With DFT-r2SCAN, we obtain for yttrium silver manganese oxide (Y₂Ag₂Mn₃O₁₀) in No. 139 a maximum local spin moment of 2.860 μ_B.
Calculations on potassium lithium osmium oxide (K₂LiOs₂O₆) in No. 148 (uniaxial ε_[0001] = -2.4%, ε_⊥ = 0) with DFT-PBE yield a maximum local spin moment of 0.371 μ_B, a total energy per atom referenced to zero strain of 3.593 meV atom⁻¹ and a uniaxial stress σ (positive in tension) of -3.019 GPa.
With PBE+U, we obtain for europium osmium boride (EuOs₄B₄) in No. 86 a maximum local spin moment of 6.610 μ_B.
Calculations on MnFeSiO₄ in No. 19 with PBE+U yield a maximum local spin moment of 4.620 μ_B.
Calculations on sodium cobalt fluoride (NaCoF₄) in No. 65 with DFT-PBEsol yield a maximum local spin moment of 3.090 μ_B.
Calculations on iron chromium oxide (FeCr₂O₄) in No. 227 with DFT-HSE06 yield a maximum local spin moment of 3.371 μ_B.
With DFT-r2SCAN, we obtain for Ca₃Co₂Si₄O₁₄ in No. 8 a maximum local spin moment of 3.030 μ_B.
Calculations on Cr₂GeO₅ in No. 36 with DFT-r2SCAN yield a maximum local spin moment of 2.920 μ_B.